First-principles data

With rev-vdW-DF2, we obtain for Ta(CH<sub>3</sub>)<sub>4</sub>Cl* dissociation to Ta(CH<sub>3</sub>)<sub>3</sub>Cl* + CH<sub>3</sub>* on Al<sub>3</sub>Ta(110)-Al (remark: this method missed its lab check; the barrier may be too low, as DFT didn't follow the whole path) an activation barrier from the adsorbed reactant of 0.05 eV.

Calculations on the reaction IrCp(CO)2* → Ir(cyclo[CCHCHCHCH])(CO)2* + H* on Ir(111) with RPBE//rev-vdW-DF2 yield an activation barrier from the adsorbed reactant of 0.69 eV and an energy of the transition state relative to the gas-phase reactant of -0.68 eV.

With RPBE//rev-vdW-DF2, we obtain for the reaction AlH(Me-amd)* → AlH* + Me-amd* on Al-terminated RuAl(100) (Me-amd: N,N'-dimethylacetamidinate) an activation barrier from the adsorbed reactant of 0.15 eV.

Calculations on the elementary step cyclo[C(CHC)CHCHCHCH]* → cyclo[C(CC)CHCHCHCH]* + H* on the Mo(110) surface with rev-vdW-DF2 (remark: this method missed its lab check) yield an activation barrier from the adsorbed reactant of 0.79 eV.

With r2SCAN+rVV10//rev-vdW-DF2, we obtain for the reaction Zn(C2H5)* → Zn* + C2H5* on W(110) (remark: the same calculation in rev-vdW-DF2 missed its lab check) an activation barrier from the adsorbed reactant of 0.13 eV.

With RPBE//rev-vdW-DF2, we obtain for CF<sub>3</sub>CHO(a) → CF<sub>3</sub>CO(a) + H(a) on the Rh(211) facet an activation barrier from the adsorbed reactant of 0.29 eV and an energy of the transition state relative to the gas-phase reactant of -0.42 eV.

Calculations on the CCHCHC(O)CHC* fragmentation step giving CHCHC* + CCHCO* on an Ru(10-15) slab with optB88-vdW//rev-vdW-DF2 (remark: the same calculation in rev-vdW-DF2 missed its lab check) yield an activation barrier from the adsorbed reactant of 0.58 eV.

Calculations on CCCH<sub>2</sub>O(a) → CH<sub>2</sub>CC(a) + O(a) on the Cu(111) facet with optB88-vdW//rev-vdW-DF2 (remark: the same calculation in rev-vdW-DF2 missed its lab check) yield an activation barrier from the adsorbed reactant of 0.76 eV.

With r2SCAN+rVV10//rev-vdW-DF2, we obtain for the reaction Ta(N(CH3)2)(NH3)* → Ta(N(CH3)2)(NH2)* + H* on N-terminated ε-TaN(10-11) (remark: the same calculation in rev-vdW-DF2 missed its lab check) an activation barrier from the adsorbed reactant of 0.85 eV.

With optB88-vdW//rev-vdW-DF2, we obtain for CH<sub>3</sub>CHCH* → CH<sub>3</sub>CCH* + H* on Al/Ni-terminated NiAl(110) (remark: the same calculation in rev-vdW-DF2 missed its lab check) an activation barrier from the adsorbed reactant of 0.73 eV.

Calculations on CH<sub>3</sub>N* → CH<sub>3</sub>* + N* on Al/Ir-terminated IrAl(110) with rev-vdW-DF2 (remark: this method missed its lab check) yield an activation barrier from the adsorbed reactant of 1.94 eV.

Calculations on Mo(NH<sub>3</sub>)Cl* → Mo(NH<sub>2</sub>)Cl* + H* on the Mo/N-terminated β-Mo<sub>2</sub>N(001) surface with r2SCAN+rVV10//rev-vdW-DF2 (remark: the same calculation in rev-vdW-DF2 missed its lab check) yield an activation barrier from the adsorbed reactant of 0.80 eV.

Calculations on surface decomposition of SiI<sub>3</sub>OCH(CH<sub>3</sub>)<sub>2</sub>* to SiI<sub>2</sub>OCH(CH<sub>3</sub>)<sub>2</sub>* + I* on the Si termination of TiSi<sub>2</sub>(111) in the C54 phase with r2SCAN+rVV10//rev-vdW-DF2 (remark: the same calculation in rev-vdW-DF2 missed its lab check) yield an activation barrier from the adsorbed reactant of 0.34 eV and an energy of the transition state relative to the gas-phase reactant of -0.46 eV.

Calculations on the reaction CN* → C* + N* on Al/Sc-terminated Al3Sc(111) with optB88-vdW//rev-vdW-DF2 (remark: the same calculation in rev-vdW-DF2 missed its lab check; the surface itself rearranges) yield an activation barrier from the adsorbed reactant of 0.71 eV.

With optB88-vdW//rev-vdW-DF2, we obtain for the surface reaction IrI3* → IrI2* + I* on the Si-terminated IrSi(011) surface (axes b < a < c) (remark: the same calculation in rev-vdW-DF2 missed its lab check) an activation barrier from the adsorbed reactant of 0.34 eV.

With optB88-vdW//rev-vdW-DF2, we obtain for *CH<sub>3</sub>N → *CH<sub>2</sub>N + *H on TaSi<sub>2</sub>(10-12) (Si-terminated) (remark: the same calculation in rev-vdW-DF2 missed its lab check; the surface itself rearranges) an activation barrier from the adsorbed reactant of 1.12 eV.

With rev-vdW-DF2, we obtain for CH<sub>4</sub>(ads) → CH<sub>3</sub>(ads) + H(ads) on TiSi(210) (Si termination, b < c < a setting) (remark: this method missed its lab check) an activation barrier from the adsorbed reactant of 1.13 eV and an energy of the transition state relative to the gas-phase reactant of 0.88 eV.

With optB88-vdW//rev-vdW-DF2, we obtain for the reaction W((CH3)3CN)2(CH3NCH2)(N(CH3)2)* → W((CH3)3CN)2(N(CH3)2)* + CH3NCH2* on Si-terminated tetragonal WSi2(112) (remark: the same calculation in rev-vdW-DF2 missed its lab check; the barrier may be too low, as DFT didn't follow the whole path) an activation barrier from the adsorbed reactant of 0.40 eV.

With RPBE//rev-vdW-DF2, we obtain for the COOH* fragmentation step giving CO* + OH* on an Pt(111) slab an activation barrier from the adsorbed reactant of 0.57 eV.

Calculations on surface decomposition of CHNH<sub>2</sub>* to CNH<sub>2</sub>* + H* on the Al termination of θ-CuAl<sub>2</sub>(001) with RPBE//rev-vdW-DF2 yield an activation barrier from the adsorbed reactant of 1.66 eV.

Calculations on the reaction Ti(CH3)2Cp2* → Ti(CH2)(CH3)Cp2* + H* on Al-terminated Al3Ti(110) with r2SCAN+rVV10//rev-vdW-DF2 (remark: the same calculation in rev-vdW-DF2 missed its lab check; it probably has a faster way to split) yield an activation barrier from the adsorbed reactant of 1.18 eV and an energy of the transition state relative to the gas-phase reactant of 0.50 eV.

With RPBE//rev-vdW-DF2, we obtain for the reaction SiCl2I2* → SiClI2* + Cl* on Mo/Si-terminated tetragonal MoSi2(110) an activation barrier from the adsorbed reactant of 0.27 eV and an energy of the transition state relative to the gas-phase reactant of -0.87 eV.

Calculations on the reaction TiF* → Ti* + F* on Al-terminated γ-TiAl(110) with optB88-vdW//rev-vdW-DF2 (remark: the same calculation in rev-vdW-DF2 missed its lab check) yield an activation barrier from the adsorbed reactant of 1.01 eV.

Calculations on Ti(NH<sub>2</sub>)Cl* → Ti(NH<sub>2</sub>)* + Cl* on N/Ti-terminated TiN(100) with optB88-vdW//rev-vdW-DF2 (remark: the same calculation in rev-vdW-DF2 missed its lab check) yield an activation barrier from the adsorbed reactant of 1.60 eV.